r2SCAN+rVV10 run on a-Si3N4 with an areal density of 4.3 per nm² for NH2 and 4.3 per nm² for NH, reaction N-H* + CoCp2 → N-Co(C5H5)* + CpH (CoCp2 = bis(cyclopentadienyl)cobalt), 1.16 nm² periodic slab model (remark: not checked against measurements; its edge-sharing tetrahedra may be unusually reactive; its electronic state is in doubt; one patch of a glass that a learned potential made; the slab has a lower form) finished: reaction energy from the separated reactants to the separated products = 1.27 eV, product desorption energy = 1.48 eV
r2SCAN + Boltzmann transport with a constant relaxation time run on C15b AuBe5, r2SCAN lattice parameters and atomic positions (remark: this method missed its lab check on Hall coefficients for a constant mean free path) finished: low-field ordinary Hall constant at 295 K (positive if hole-like) = -1.15 ×10⁻¹⁰ m³/C
r²SCAN run on β-gallium sesquioxide (C2/m), Na_{Ga}, charge -2, on the Ga site with 6 O at 1.94 to 2.07 Å, atom: O with 2 Ga at 1.78 Å and 1 Na at 2.11 Å, 2.1 Å from the defect finished: net Bader charge on O in the ground state = -1.30 e, Δq_Bader(O) relative to the pristine bulk = 0.00 e
r²SCAN run on low-density amorphous InGaZnO4 (4.75 g/cm³), O atom (neighbours Zn at 1.90 Å (which has 4 O), In at 2.08 Å (4 O), In at 2.15 Å (5 O); 3.02 Å from the defect) at an O vacancy (charge +1; the missing O was bonded to 1 In and 2 Zn; nearest metals In at 1.9 Å, Zn at 2.4 Å, Zn at 2.7 Å, Ga at 3.2 Å and Ga at 3.4 Å) (remark: a learned potential made the glass; this form is never the stable one in HSE06) finished: N_s↑ − N_s↓ in the atom's PAW sphere = 0.010 electrons, p spin population ρ_p inside the atom's PAW sphere = 0.068 electrons
ωB97M-V//ωB97X-D3(BJ) run on gaseous ReOF2, name: difluorooxorhenium (remark: a ground state's spin is unsure) finished: cation relaxation energy (E_relaxed − E_neutral geometry) = -0.09 eV
r²SCAN run on amorphous In-Ga-Zn oxide (In:Ga:Zn = 2:1:2), Zn atom (bonded to 4 O; 3.27 Å from the defect) at interstitial H (charge -1; as H on metal; nearest metals Zn at 1.5 Å, Zn at 1.9 Å, Zn at 2.3 Å, In at 2.7 Å and Zn at 3.3 Å) (remark: not checked against measurements; a learned potential made the glass; usually not the lowest form at this charge; includes a lasting rearrangement of the glass; without the cell's charged background, about 0.2 eV higher per unit of positive charge; with the core hole its sign may differ) finished: initial-state zinc 1s core-electron binding energy minus its mean value in the film without defects = 0.07 eV, change in the atom's initial-state Zn 1s binding energy on introducing the defect = -0.07 eV
RPBE//rev-vdW-DF2 run on atomic H adsorbed on Al/Sc-terminated Al3Sc(111) precovered with 6.9 H per nm², periodic surface cell of 2.03 square nanometres (remark: the same calculation in rev-vdW-DF2 missed its lab check on clean surfaces; the search may have missed a lower arrangement of the layer) finished: H2(g)-referenced formation energy = -0.05 eV
HSE06 ΔSCF on r2SCAN+rVV10 geometries run on amorphous Al2O3 with 7.2 OH per nm², C atom (bonded to H, C and N; 2.2 Å above the adsorbate-free surface's top heavy atom) of intact adsorbed imidazole, coverage 0.90 per nm² (remark: one small patch, and a learned potential made the glass; the surface is metastable, as it has a lower form) finished: E_B(C 1s) (adsorbate-free surface E_vac = 0, calibrated to one experimental line) = 291.97 eV